First-principles data

At the HSE06 ΔSCF on r2SCAN+rVV10 geometries level, a surface Hf atom (bonded to 7 O, and to F of the adsorbate; 2.4 Å below the adsorbate-free surface's top heavy atom) beside reacted F2 (split into 2 × F (on Hf)) on hydroxyl-terminated monoclinic HfO2 (-111) (terminal OH: 2.3 nm⁻², bridging OH: 2.3 nm⁻², H2O: 2.3 nm⁻²) (at a coverage of 0.76/nm²) (remark: its lab check passed, but had no case like this; its calibration, in a metal, may not carry over; other products may be lower; less sure for a transition metal in a compound) shows a Hf 4f7/2 BE (vs. E_vac of the adsorbate-free surface, one-point calibration to experiment) of 21.14 eV.